Q: What does DFT (r2SCAN) give for a P_Ni substitutional defect at the Σ5 (310)[001] symmetric tilt GB in NiSi2 (fluorite) (solute swapped for a Ni atom 0.9 Å from the plane of the boundary, one per 0.92 nm² of boundary area) (remark: not checked against measurements)?
A: The segregation energy from a substitutional site in bulk NiSi2 (negative if bound) is -0.85 eV.

Task: estimate the DFT-PBEsol result for NiSi2(111)/TiN(111) coincidence interface with Si and N terminations respectively, As on a Si site (one solute per 0.88 nm² of interface, lattice-matched at 7:12 surface cells with a 10.9° twist, mismatch strain of -2.8% and -2.8% taken up by TiN) (remark: not checked against measurements; an idealized interface, with no sites tried inside the TiN).
Answer: segregation energy from a substitutional site in bulk NiSi2 (negative if bound) (most stable site) -0.43 eV